Calculated properties

- 4H-SiC, F-S pair (F<sub>i</sub>–S<sub>C</sub>), 4H polytype, charge 0, spin 1/2, on the hexagonal site of C, about Cs symmetry, nucleus: Si with 3 C at 1.84 to 1.85 Å and 1 S at 2.16 Å, with the most spin: r2SCAN on HSE06 geometries (remark: probably depends on the cell's size; the isotropic part lacks core polarization) ²⁹Si a<sub>iso</sub> -49.5 MHz, axial spin-dipolar term b of the ²⁹Si A-tensor (A∥ = a<sub>iso</sub> + 2b) -22.0 MHz